the reaction Mo(PhEt)2* → Mo(cyclo[C(CHCH3)CHCHCHCHCH])(PhEt)* + H* on Mo(110) precovered with 4.6 CN per nm², 1.75 nm² cell, PhEt: ethylbenzene | r²SCAN+rVV10//rev-vdW-DF2 (remark: the same calculation in rev-vdW-DF2 missed its lab check on clean surfaces' barriers; any barrier to entering the layer is left out) | ETS − E(gas-phase reactant): -1.48 eV
the reaction Ru(acac)3* → Ru(acac)2* + acac* on Ru(0001) precovered with 0.6 acac per nm², 1.59 nm² cell, acac: acetylacetonate | r²SCAN+rVV10//rev-vdW-DF2 (remark: the same calculation in rev-vdW-DF2 missed its lab check on clean surfaces' barriers; the barrier may be too high, as the path starts above the reactants' lowest state; any barrier to entering the layer is left out; DFT didn't follow the whole path) | ETS − E(gas-phase reactant): -2.54 eV